Simulation summary

formula, space group, system, method, result
TiNi3Au2, Cmmm, on the lattice of TiPd3Au2, r²SCAN, mean distance to the nearest neighbour 2.669 Å; mean distance from the Ni site to its 12 nearest neighbours 2.818 Å
tetragonal intermetallic Rh8Cu, I4/mmm, on the lattice of Co8Cu, GGA-PBEsol, mean distance to the nearest neighbour 2.440 Å; mean distance from the Rh site to its 12 nearest neighbours 2.459 Å